We ran DFT (r2SCAN) on the Al_Mo–Ti_Mo defect pair in molybdenum (Im-3m) (108-site supercell, 3.10 Å apart, on lattice sites 3.15 Å apart, sharing 4 host neighbours) and found that its relaxation volume change ΔV_rel on pairing is 0.2 Å³, its largest displacement among the host lattice atoms is 0.04 Å, its Bader charge on Al is 1.00 e, its nearest Al–Mo separation is 2.76 Å, its displacement of Al from the ideal lattice site is 0.01 Å and its Bader charge on Ti is 1.20 e.

When the As-N pair (As on Si's site and N off-centre on a vacant Ni site) in NiSi (Pnma) (MnP type structure, 96-site supercell, 2.82 Å apart, on lattice sites 2.36 Å apart, sharing no host neighbours, N beside 3 Si and 1 Ni) is calculated with DFT (r2SCAN), the relaxation volume change ΔV_rel on pairing is 0.2 Å³, the largest displacement among the host lattice atoms is 0.47 Å, the Bader charge on As is -0.10 e, the nearest As–Ni separation is 2.25 Å, the displacement of As from the ideal lattice site is 0.20 Å and the Bader charge on N is -2.18 e.

When a pair of substitutional copper (replacing ruthenium) and interstitial boron atoms in ruthenium (P6₃/mmc) (96-site supercell, 1.94 Å apart, sharing 2 host neighbours, B beside 5 Ru) is calculated with DFT (r2SCAN), the relaxation volume change ΔV_rel on pairing is -0.6 Å³, the largest displacement among the host lattice atoms is 0.12 Å, the Bader charge on Cu is 0.11 e, the nearest Cu–Ru separation is 2.52 Å, the displacement of Cu from the ideal lattice site is 0.19 Å and the Bader charge on B is -0.06 e.